First-principles data

hexagonal Sb2Te (space group P-3m1) by HSE06 => DOS near E<sub>F</sub> (about ±0.4 eV) 0.124 states/eV per atom
Fe<sub>13</sub>Ge<sub>3</sub> (space group Pm-3m), germanium-site copper, 1 of 6 replaced by PBEsol+DMFT => largest local d moment surviving at long times in the paramagnet 2.399 μB, max. instantaneous d moment 2.643 μB
Cd4Hg2S5Te (space group C222), neutral F interstitial, 24-atom cell, from the pure elements by LAK (remark: doubtful: it includes the strain energy of another functional's geometry) => energy of formation -1.78 eV
Cu2Sb-type MnAlGe (space group P4/nmm) by PBEsol => net magnetic moment μ 0.58 Bohr magnetons per atom [measured: saturation moment per atom 0.567 μB (Cu2Sb type)]